Computed values

Calculations on an aluminum–tantalum defect pair (AlHf–TaHf) in monoclinic HfO2 (#14) (charge 0, atom: Ta with 7 O at 1.95 to 2.26 Å, part of the defect) with HSE06 ΔSCF on r2SCAN geometries (remark: such values missed their lab check, which had only other elements; the frozen core may make Ta's shifts 10 to 20% too large) yield a Ta 4f core-level shift with respect to Ta_Hf in the +1 charge state of -0.45 eV.